Compound  System  Method  Remark  Result
N in-diffusion at Ru(10-15) (stepped surface)  initial state: most stable subsurface site down to 2.15 Å, final state: most stable site 2.15–4.3 Å deep, moving atom: the most weakly adsorbed of 10 N per cell (9.9 nm⁻²), others remain adsorbed  r2SCAN+rVV10 on rescaled rev-vdW-DF2 geometries  not checked against measurements  Ea (overall, without ZPE) 2.11 eV
α-cristobalite SiO2(101) slab terminated by 4.9 single Si–OH groups per nm² of surface  etch step (*NH)Si(CH3)3 + HF(g) + H2O(g) → *NH2 + H2O(g) + SiF(CH3)3(g) (HF breaking the last Si-N back bond, with H2O as the proton's relay), lateral cell size: 1.63 nm²  RPBE//r2SCAN+rVV10  r2SCAN+rVV10 missed its lab check on barriers; a better way to the gas may need less  ΔE_overall (maximum of later-state minus earlier-state energy, incl. desorption) 0.84 eV